DFT results

gaseous RuI(CO)3, name: tricarbonyliodoruthenium by ωB97X-D3(BJ) => R_Ru–I 2.639 Å, shortest centre–ligand Ru–C bond distance 1.889 Å, longest centre–ligand distance r_max(Ru–C) 1.968 Å, smallest C–Ru–C bond angle 93 °, maximum C-Ru-C angle 174 °, minimum C-Ru-I angle 87 °
gaseous RuI⁻, quintet, anion of: ruthenium monoiodide by ωB97X-D3(BJ) => R_Ru–I 2.678 Å
gas-phase protolysis RuCp2 + HI → RuCpI + CpH by ωB97X-D3(BJ) => length of the new ruthenium–iodine bond in the first reaction product 2.55 Å, Mayer bond order of the new Ru-I bond in the first product 0.98, charge on Ru in the first product from Hirshfeld population analysis 0.28 e, H–C internuclear separation for the new bond in the second-listed product 1.11 Å, H-C Mayer BO (bond formed, product 2) 0.92